First-principles data

At the LAK on r²SCAN geometries level, a Ga atom (bonded to 4 O; to 5 O without the defect; 2.28 Å from the defect) at an O vacancy holding one H (charge +1; as H on metal; the missing O was bonded to 3 Ga; nearest metals Ga at 1.8 Å, Ga at 2.0 Å, Ga at 2.3 Å, Ga at 3.1 Å and Ga at 3.2 Å) in am-Ga₂O₃ (remark: such values missed their lab check; a learned potential made the glass) shows a ⁷¹Ga quadrupole coupling constant (C_Q) of 28.5 MHz. At the scalar-relativistic Hartree-Fock level, an isolated pair of neutral He and Ti atoms (lowest electronic state found, spin-unrestricted) (remark: unlike r2SCAN's) shows a number of unpaired electrons (n_α − n_β) at r = 1.3 Å of 2, a number of unpaired electrons (n_α − n_β) at r = 1.8 Å of 2, a number of unpaired electrons (n_α − n_β) at r = 2 Å of 2, a number of unpaired electrons (n_α − n_β) at r = 2.2 Å of 2 and a number of unpaired electrons (n_α − n_β) at r = 2.4 Å of 2. According to RPBE ΔSCF on r²SCAN+rVV10 geometries, a surface Ni atom (bonded to 6 Al and 3 Ni, and to 2 C of the adsorbate; level with the adsorbate-free surface's top heavy atom) beside intact adsorbed thiophene on clean NiAl(110) (coverage 1.08 per nm²) (remark: its lab check passed, but had no case like this) has a Ni 2p3/2 core-level binding energy relative to E_F (calibrated against one experimental peak) of 853.03 eV and a Ni 2p3/2 CLS relative to the substrate component of 0.15 eV. According to rev-vdW-DF2, the decomposition of surface-bound CH₃O to surface-bound HCHO and hydrogen adatom on Mo(111) has a d_TS(C-H), breaking bond of 1.58 angstrom, a magnitude of the imaginary vibrational wavenumber at the saddle point, slab kept rigid of 1013 cm^-1, a net QTAIM charge on the adsorbate in the transition state of -0.94 e and a ΔZPE‡ (forward) of -0.18 eV.